Calculated properties

Ca₄AgCuN₂ [No. 38], (110) face, 5.7 Å thin film by DFT (r2SCAN) → surface energy 0.99 J/m²
Sr₂Ag₂In [No. 15], (010) face, 9.1 Å thin film by hybrid DFT (HSE06) (remark: doubtful: it includes the strain energy of another functional's geometry) → surface energy 0.68 J/m²
Ag₃AuS₂ [No. 72], (010) face, 6.3 Å thin film by r²SCAN+D3(BJ)-ATM → surface energy 0.43 J/m²
Sr4Mg5La [P4/mmm], (110) surface, 5.7 Å film by DFT (r2SCAN) → surface energy 0.54 J/m²
sanguite (KCuCl3) [P21/c], (001) surface, 8.6 Å film by vdW-DF2 (remark: not the ground state; doubtful: it includes the strain energy of another functional's geometry) → surface energy 0.40 J/m²
BaPt [No. 194], (112̄0) face, 10.0 Å thin film by SCAN+rVV10 → surface energy 0.84 J/m²
ScHfAg [Pnma], (001) surface, 12.0 Å film by rMS-RPBEl (remark: doubtful: it includes the strain energy of another functional's geometry) → surface energy 2.02 J/m²
Mg₅HfAu₆ [No. 12], (100) face, 13.9 Å thin film by DFT (LDA) (remark: doubtful: it includes the strain energy of another functional's geometry) → surface energy 1.00 J/m²
KNa₂CrO₄ [No. 121], (100) face, 8.6 Å thin film by hybrid DFT (HSE06) (remark: doubtful: it includes the strain energy of another functional's geometry) → surface energy 0.48 J/m²
Nb₅Ir₄Rh [No. 123], (101) face, 8.4 Å thin film by PET-MAD-S 1.6 (machine-learned potential) → surface energy 2.98 J/m²
ordered Ta₂Ge₀.₅Si₀.₅ [No. 124], (101) face, 5.9 Å thin film by DFT (r2SCAN) → surface energy 2.54 J/m²
LaRhGe [No. 109], (110) face, 6.1 Å thin film by hybrid DFT (HSE06) (remark: doubtful: it includes the strain energy of another functional's geometry) → surface energy 0.97 J/m²
RuIr₂Co₂ [No. 164], (101̄0) face, 4.6 Å thin film by DFT-PBEsol → surface energy 3.21 J/m²
TaW₂Mo₈ [No. 12], (110) face, 4.1 Å thin film by MACE-MPA-0 (machine-learned potential) → surface energy 3.03 J/m²
VTaO4 [P21/c], (010) surface, 9.4 Å film by GAM (remark: doubtful: it includes the strain energy of another functional's geometry) → surface energy 0.88 J/m²
ordered Mg₀.₂Hg₀.₈Se₀.₂Te₀.₈ [No. 44], (100) face, 4.6 Å thin film by DFT (r2SCAN) → surface energy 0.16 J/m²
LiLaSn₂ [No. 63], (001) face, 11.3 Å thin film by r²SCAN+SOC (remark: doubtful: it includes the strain energy of another functional's geometry) → surface energy 0.68 J/m²
LaNiCuSi₂ [No. 119], (100) face, 4.1 Å thin film by hybrid DFT (HSE06) (remark: doubtful: it includes the strain energy of another functional's geometry) → surface energy 1.51 J/m²
V₆Fe₇ [No. 166], (101̄1) face, 7.8 Å thin film by DFT (r2SCAN) (remark: doubtful) → surface energy 2.45 J/m²
CaRuRhC₂ [No. 119], (100) face, 3.7 Å thin film by DFT (r2SCAN) → surface energy 1.31 J/m²
Ta₂NbCo₉ [No. 166], (0001) face, 12.3 Å thin film by DFT-PBEsol → surface energy 3.03 J/m²
FrCdI₃ [No. 12], (001) face, 12.2 Å thin film by DFT (r2SCAN) → surface energy 0.06 J/m²
FeCoHfSi2 [I-4m2], (100) surface, 7.5 Å film by DFT (r2SCAN) → surface energy 2.87 J/m²
TaCo₈ [No. 139], (101) face, 9.6 Å thin film by hybrid DFT (HSE06) (remark: doubtful: it includes the strain energy of another functional's geometry) → surface energy 2.11 J/m²
CeCuOS [No. 129], (100) face, 5.8 Å thin film by MACE-MPA-0 (machine-learned potential) → surface energy 0.82 J/m²
IrGe [No. 62], (100) face, 13.9 Å thin film by SOGGA (remark: doubtful: it includes the strain energy of another functional's geometry) → surface energy 2.46 J/m²
Sr₂TiPtO₆ [No. 87], (100) face, 5.5 Å thin film by DFT (r2SCAN) → surface energy 1.27 J/m²
RhCo₅Ni [No. 160], (112̄0) face, 6.3 Å thin film by DFT (r2SCAN) → surface energy 2.40 J/m²
MnP-type NiSi [Pnma], (001) surface, 5.5 Å film by DFT (LDA) (remark: doubtful: it includes the strain energy of another functional's geometry) → surface energy 2.19 J/m²
Nb₃Cr [No. 225], (110) face, 6.7 Å thin film by MACE-MPA-0 (machine-learned potential) → surface energy 2.13 J/m²
ordered AlP₀.₈As₀.₂ [No. 8], (010) face, 3.9 Å thin film by TM (remark: doubtful: it includes the strain energy of another functional's geometry) → surface energy 0.83 J/m²
Hf₂PdAu₃ [No. 99], (110) face, 9.9 Å thin film by MACE-MPA-0 (machine-learned potential) → surface energy 1.20 J/m²